[r2SCAN ΔSCF on r2SCAN+rVV10 geometries] amorphous HfO2 with 6.7 OH groups/nm², surface O atom (bonded to O and 3 Hf; 4.6 Å below the adsorbate-free surface's top heavy atom; one of 2 alike) beside reacted ClF3 (split into ClF (with no bond to the surface) and 2 × F (on Hf)), coverage 0.84 per nm² (remark: its lab check passed, but had no case like this; one small patch, and a learned potential made the glass; other products may be lower; less sure, as electrons probably drifted into a level that the hole pulls down): core-level O 1s binding energy (from the vacuum level of the adsorbate-free surface, calibrated to one measured line) = 536.69 eV, core-level O 1s binding-energy shift (relative to the substrate's own line) = 2.34 eV, final-state (screening) part of the O 1s shift (relative to the substrate's own line) = 0.05 eV
[HSE06 ΔSCF on r2SCAN+rVV10 geometries] α-cristobalite SiO2(101) with 4.9 single silanols per nm², surface O atom (bonded to Si; accepting an H bond from N, accepting an H bond from O; 0.5 Å below the adsorbate-free surface's top heavy atom) beside reacted Hf(NEtMe)4 (turned into C12H34HfN4 (with H2 from the slab, on O)), coverage 0.61 per nm² (remark: its lab check passed, but had no case like this; other products may be lower): core-level O 1s binding energy (from the vacuum level of the adsorbate-free surface, calibrated to one measured line) = 535.10 eV, core-level O 1s binding-energy shift (relative to the substrate's own line) = -2.85 eV
[HSE06 ΔSCF on r2SCAN+rVV10 geometries] hydroxylated α-Al2O3 (0001) facet with bridge-bonded OH at a surface concentration of 15.3/nm², O atom (bonded to C and Hf; one of 4 alike) of intact adsorbed Hf(OiPr)4, coverage 0.73 per nm² (remark: its lab check passed, but had no case like this): core-level O 1s binding energy (from the vacuum level of the adsorbate-free surface, calibrated to one measured line) = 535.57 eV, core-level O 1s binding-energy shift (relative to the substrate's own line) = 1.42 eV
[r2SCAN ΔSCF on r2SCAN+rVV10 geometries] clean, distorted cubic TaN(100) surface, O atom (bonded to H and C, and to Ta of the surface; donating an H bond to O) of intact adsorbed hexafluoroacetylacetone (enol), coverage 0.65 per nm² (remark: its lab check passed, but had no case like this; the thin slab distorts; the surface is metastable, as it has a lower form; the slab is probably too thin, so it may be 0.4 eV off): core-level O 1s binding energy (from the Fermi level, calibrated to one measured line) = 533.80 eV
[PBEsol ΔSCF on r2SCAN+rVV10 geometries] amorphous InGaZnO4 with 6.9 OH groups/nm², surface O atom (bonded to 2 H and 2 Zn; donating an H bond to F, donating an H bond to O; 0.1 Å below the adsorbate-free surface's top heavy atom) beside reacted MoF6 (turned into F6MoO (with O from the slab, on In and Zn)), coverage 0.86 per nm² (remark: its lab check passed, but had no case like this; one small patch, and a learned potential made the glass; the surface is metastable, as it has a lower form; other products may be lower): core-level O 1s binding energy (from the vacuum level of the adsorbate-free surface, calibrated to one measured line) = 538.41 eV, core-level O 1s binding-energy shift (relative to the substrate's own line) = 3.76 eV